| Formula | Symmetry | Case | Functional | Remark | Result |
|---|---|---|---|---|---|
| PdPt3Ge2Si2 | Pm | - | DFT-PBEsol | - | average nearest-neighbor distance at the 10-coordinate Pd site 2.694 Å |
| In2PAs | P3m1 | P3m1 order with 33% unlike pairs | PBEsol+D3 | doubtful: it includes the strain energy of another functional's geometry | configurational energy relative to the ordered P3m1 structure containing 17% unlike pairs 0.222 meV per atom |
| GaSbTe3 | Immm | - | DFT (r2SCAN) | - | density of states within about 0.2 eV of the Fermi energy 0.354 states/eV per atom |
| SnMg2O4 | Pbam | - | HSE06@PBE | - | computed E_gap 4.32 eV |